Y$_{2}$Rh$_{3}$PdIn$_{2}$ (P3m1, #156), neutral Y$_{\mathrm{In}}$ defect (next to 6 Rh), 32-atom host supercell, chemical potentials taken from the elemental phases / HSE (remark: doubtful: it includes the strain energy of another functional's geometry) / defect formation enthalpy ΔH$_{f}$ -0.41 eV